First-principles data

bare monoclinic ZrO2(-111), surface Zr atom (bonded to 6 O, and to Br of the adsorbate; 1.3 Å below the adsorbate-free surface's top heavy atom; one of 3 alike) beside reacted SiBr4 (split into Br3Si (on O and Zr) and Br (on Zr)), coverage 0.75 per nm² | r2SCAN ΔSCF on r2SCAN+rVV10 geometries (remark: its lab check passed, but had no case like this; its calibration, in a metal, may not carry over; other products may be lower; less sure for a transition metal in a compound) | Zr 3d5/2 core ionization energy (relative to the vacuum level of the surface with no adsorbate, calibrated using one experimental peak): 186.70 eV